Calculated properties

- amorphous HfO2 with 6.7 OH/nm², reaction C5H13O3Si* + H2O → C5H14O3Si + OH* at a full inhibitor layer of trimethoxy(propyl)silane (bound by Si(nPr)(OMe)3 + H* → SiC5H13O2* + CH4O; 2.5 per nm²), 1.19 nm² cell, gas at 10 Pa: transition-state theory on HSE06-D3(BJ)//r2SCAN+rVV10 (remark: r2SCAN+rVV10 missed its lab check on layers' densities and losses; one patch of a glass that a learned potential made) Arrhenius activation energy of the reaction from the adsorbed state (250 °C) 0.76 eV, log10 of the rate constant of the reaction from the adsorbed state in s⁻¹ (250 °C) 4.5, log10 of the reverse rate constant in s⁻¹ (250 °C) 9.5, Arrhenius activation energy of desorption of the gaseous product (250 °C) 0.92 eV, log10 of the rate constant of desorption of the gaseous product in s⁻¹ (250 °C) 12.3, log10 of the reaction probability per collision (250 °C) -7.0